Calculated properties

Within PBEsol ΔSCF on HSE06 geometries, a Si atom (bonded to 3 O at 1.70 to 1.75 Å and 1 Hf at 2.90 Å; 1.4 Å from the defect's centre; 0.6 Å into the amorphous SiO2 from the interface) at an O vacancy (charge -1; spin moment 1 μB; 0.2 Å into the monoclinic HfO2 from the interface) in a stack of (001)-oriented monoclinic HfO$_2$ on amorphous SiO$_2$ (remark: atoms' shifts narrowly missed their lab check; one small model of the interface; the frozen core made Si's shifts 12% too large in test molecules) is found to have an initial-state contribution to the Si 2p core-level shift relative to the mean line position inside defect-free amorphous SiO$_2$ of -1.14 eV and a core-hole screening part of the silicon 2p XPS peak shift from the mean position inside the defect-free amorphous SiO$_2$ layer of -1.24 eV.